We ran r2SCAN-L on TeS₂ [P2₁2₁2₁, No. 19] and found that its computed smallest direct gap is 1.082 eV. When C₁₀H₄Br₂N₄S₄ [P2₁/c, No. 14] (at 4 gigapascals) is calculated with r2SCAN+D3(BJ), the computed band gap is 1.33 eV. We ran OFR2 on Ti3NbCu2 [P4/mmm] (+2.4% biaxial strain in the (100) plane, other dimensions held) and found that its computed band gap is 0.00 eV. When In4Se5S3 [Cm] (Cm order with 40% unlike pairs) is calculated with r2SCAN meta-GGA (remark: doubtful: it includes the strain energy of another functional's geometry), the formation energy is -0.53 eV per atom. When Ag₂Se₃ [Fdd2, No. 43] is calculated with MACE-MPA-0 (machine-learned potential), the formation energy is -0.02 eV per atom. When MgMo₅Se₈ [F4̄3m, No. 216] is calculated with DFT (PBEsol), the density is 6.378 g/cm³, the mean distance to the nearest neighbour is 2.439 Å, the lattice constant a is 10.58 Å and the mean distance from the Mo site to its first shell of neighbours is 2.552 Å. When CsRb₃Mn₂Sb₄ [Amm2, No. 38] is calculated with TASK, the magnetic moment is 0.80 μB per atom. When Rb₂PbBr₂I₂ [I4/mmm, No. 139] is calculated with PET-OMAD-S (machine-learned potential), the formation energy is -1.36 eV per atom. We ran MS0 on Zr3NbAl2C2 [P-3m1] (P-3m1 order with 17% unlike pairs) (remark: doubtful: it includes the strain energy of another functional's geometry) and found that its formation energy is -0.67 eV per atom. When TaTi₃P₂ [I4mm, No. 107] is calculated with DFT (PBEsol) (remark: without LO-TO splitting), the highest zone-center phonon is 413 cm⁻¹. When WAs [P4/nmm, No. 129] is calculated with rVV10, the formation energy is 0.25 eV per atom. We ran r2SCAN meta-GGA on VRhCoIr [Pmmm] (-0.8% biaxial strain in the (001) plane) and found that its volume is 12.6 Å³ per atom. When ZnY₂Pd₃ [P4/mmm, No. 123] (-2% biaxial strain parallel to (001)) is calculated with SG4, the volume is 18.3 Å³ per atom. When C8H4Cl2N2 [C2/c] is calculated with DFT-LDA, the electron effective mass is 3.80 electron masses. When Fe₅Si [Cmmm, No. 65] is calculated with MVS, the density of states within about 0.2 eV of the Fermi level is 0.631 states/eV per atom, the spin polarisation near the Fermi level is -45.04 % and the largest spin moment on one atom is 2.686 μB. When Ti₄AuC₂As [P6̄m2, No. 187] ([112̄0] axis strained uniaxially by +3%) is calculated with SOGGA11, the volume is 14.1 Å³ per atom.